Simulation summary

DFT (r2SCAN) gives a sheet of TaS2 a vacuum work function of 6.05 eV. PBE+D3(BJ) predicts that a freestanding sheet of NbS2 (bilayer, 180° twist, S on top of Nb) has a vacuum work function of 5.34 eV. DFT (LDA) predicts that a freestanding sheet of C (2L, parallel orientation, C eclipsing C) (remark: doubtful) has a vacuum work function of 4.46 eV.